First-principles data

* As2 O9 Sr2 Ti1 [Cc, #9]: HSE calculated direct band gap 4.82 eV, calculated fundamental gap including spin–orbit effects 4.80 eV
* lead ruthenium fluoride PbRuF₇ [P1̄, #2]: HSE calculated direct band gap 3.08 eV
* C18H16ClN3O2 [P-1]: HSE calculated direct band gap 3.93 eV, calculated fundamental gap including spin–orbit effects 3.87 eV
* TlTmSe2 [R-3m]: HSE (remark: 4f levels left out) calculated direct band gap 2.56 eV, calculated fundamental gap including spin–orbit effects 1.43 eV, calculated minimum vertical band gap in the presence of SOC 2.40 eV